PBE gives ZnIn$_2$Br$_4$ (P2$_1$, #4) an average volume per atom of 38.2 Å3/atom.
r2SCAN gives Ta$_9$Si$_4$B (Fmmm, #69) an average volume per atom of 15.4 Å3/atom.
r2SCAN predicts that Na$_2$Ba$_2$Ir$_2$O$_9$ (P$\bar{3}$m1, #164) has an average volume per atom of 13.3 Å3/atom.
r2SCAN+rVV10 gives Cs2NaCrBr6 (P-3m1) an average volume per atom of 32.4 Å3/atom.